At the PBEsol level, Ba<sub>2</sub>SbBr (R-3m, rhombohedral) shows a volume of 40.5 Å^3/atom.
At the PBEsol level, ScNiGe (Pnma) shows a volume of 15.1 Å^3/atom.
According to r2SCAN, Ta<sub>2</sub>GaC (R3m, rhombohedral) has a volume of 14.1 Å^3/atom.
According to PBEsol, K<sub>2</sub>CaI<sub>2</sub>Br<sub>2</sub> (Cm, monoclinic) has a volume of 36.4 Å^3/atom.